Simulation summary

r2SCAN+rVV10 predicts that LiNbO3-type ZnSnO3 (R3c) has a density of 6.90 g/cm³, an energy above competing phases of 22 meV/atom and a cohesive energy of 4.52 eV/atom.
r2SCAN gives Cd(HCO₂)₂ (Pnnm, No. 58) a density of 3.25 g/cm³, an energy above competing phases of 183 meV/atom and a cohesive energy of 4.60 eV/atom.
r2SCAN predicts that Cu₅AuS₄ (P-4, No. 81) has a density of 6.62 g/cm³, a cohesive energy of 3.65 eV/atom and a states at Fermi level of 0.836 per eV per atom.
r2SCAN+rVV10 predicts that Pb₂I₃Br (P2₁/m, No. 11) has a density of 6.72 g/cm³, an energy above competing phases of 29 meV/atom and a cohesive energy of 2.79 eV/atom.
r2SCAN predicts that In₂TeSe₂ (P3m1, No. 156) has a density of 5.55 g/cm³, an energy above competing phases of 34 meV/atom and a cohesive energy of 3.01 eV/atom.
r2SCAN predicts that KLaGeSe4 (P21) has a density of 4.40 g/cm³, an energy above competing phases of -32 meV/atom and a cohesive energy of 4.08 eV/atom.
r2SCAN+rVV10 gives CeTi2O6 (C2/m) a density of 4.97 g/cm³, an energy above competing phases of 14 meV/atom and a cohesive energy of 6.97 eV/atom.
r2SCAN+rVV10 predicts that WMoO₆ (P1, No. 1) has a density of 5.80 g/cm³, an energy above competing phases of 15 meV/atom and a cohesive energy of 6.13 eV/atom.
r2SCAN+rVV10 gives KWO3(OH)·H2O (P21) a density of 4.69 g/cm³ and a cohesive energy of 4.83 eV/atom.
r2SCAN gives Rb₂ZnTiO₄ (C222₁, No. 20) a density of 4.11 g/cm³, an energy above competing phases of 12 meV/atom and a cohesive energy of 4.74 eV/atom.
r2SCAN+rVV10 gives Cd₅Te₄Cl₂ (C2, No. 5) a density of 5.44 g/cm³, an energy above competing phases of 20 meV/atom and a cohesive energy of 2.50 eV/atom.
PBEsol gives Ti₆AuIn (Pm-3, No. 200) a density of 7.48 g/cm³ and a states at Fermi level of 1.07 per eV per atom.
LAK gives MgBe₂P₂ (P-3m1, No. 164) a density of 2.43 g/cm³.
r2SCAN+rVV10 predicts that LiBeCl3 (C2/m) has a density of 2.13 g/cm³, an energy above competing phases of 34 meV/atom and a cohesive energy of 3.74 eV/atom.
rev-vdW-DF2 predicts that bismuth selenide (Imm2, No. 44) has a density of 7.13 g/cm³. Experimentally, Bi2Se3 (R-3m) has a density of 7.51 g/cm³ (298 K).
r2SCAN+rVV10 gives Cs₂AuCl₄ (Cmmm, No. 65) a density of 4.35 g/cm³, an energy above competing phases of 40 meV/atom and a cohesive energy of 3.09 eV/atom.
r2SCAN gives K₂Li₃AlSe₄ (C222, No. 21) a density of 3.07 g/cm³, an energy above competing phases of -27 meV/atom and a cohesive energy of 3.44 eV/atom.
r2SCAN+rVV10 gives RbNaSiO₃ (P2₁, No. 4) a density of 3.56 g/cm³ and a cohesive energy of 5.11 eV/atom.
r2SCAN gives LiSn₃ (Cmce, No. 64) a density of 6.19 g/cm³, an energy above competing phases of 120 meV/atom, a cohesive energy of 2.85 eV/atom and a states at Fermi level of 0.45 per eV per atom.
r2SCAN+rVV10 gives Na2HfSe3 (C2/m) a density of 5.49 g/cm³, an energy above competing phases of -130 meV/atom and a cohesive energy of 4.37 eV/atom.
r2SCAN predicts that LiCuS₄ (Pna2₁, No. 33) has a density of 3.24 g/cm³, an energy above competing phases of 57 meV/atom, a cohesive energy of 3.30 eV/atom and a states at Fermi level of 0.57 per eV per atom.
r2SCAN gives CdSn₄Te₅ (I4/m, No. 87) a density of 6.48 g/cm³, an energy above competing phases of 38 meV/atom, a cohesive energy of 2.83 eV/atom and a states at Fermi level of 0.06 per eV per atom.
r2SCAN gives RhBO3 (P63/m) a density of 5.23 g/cm³, an energy above competing phases of 170 meV/atom and a cohesive energy of 5.62 eV/atom.
optB86b-vdW predicts that lead bromide (Fm-3m, No. 225) has a density of 6.18 g/cm³ and an energy above competing phases of 46 meV/atom. Measurements on PbBr2 (orthorhombic, Pnma) find a density of 6.71 g/cm³ (calculated density, presumably from X-ray cell).